Simulation summary

Within DFT (r2SCAN), beta-NaFeO2-type CdGeN₂ is found to have a shear modulus of 76 GPa and a Young's modulus of 196 GPa.
Within r²SCAN+rVV10 with HSE06 band edges, a fcc Co(100)/ZnAs₂(100) Schottky contact (remark: this method failed a lab check: a barrier's change between two metals on one substrate) is found to have an electron barrier of 0.874 eV and a hole barrier of 0.00612 eV.
Within r²SCAN+rVV10 with HSE06 band edges, an Ag(110)/Sr₂PdO₃(001) Schottky contact (remark: this method failed a lab check: a barrier's change between two metals on one substrate) is found to have an electron barrier of 0.497 eV and a hole barrier of 1.53 eV.
Within r²SCAN+rVV10, Cd₄Te₃Se [Pmm2] is found to have a net moment of 0.00 μB/atom.